Crystal & Case & Functional & Remark & Result \\
\hline
diamond cubic Si & B substitutional (B$_\text{Si}$), charge state -1 & hybrid DFT (HSE06) & - & isotropic on-site force constant of B 13.6 eV/Å² \\
O interstitial in amorphous In-Ga-Zn-O (In:Ga:Zn = 2:1:3) & at a site where it rests at charge 0 as a peroxide ion, with O bonded to Zn at 1.90 Å, Zn at 2.05 Å, and O bonded to Zn at 2.08 Å, Zn at 2.12 Å, In at 2.14 Å & DFT (r2SCAN) & a learned potential made the glass; not checked against measurements, and a related check on crystals missed; one site in one model & (0/2−) level relative to the valence band maximum 0.27 eV \\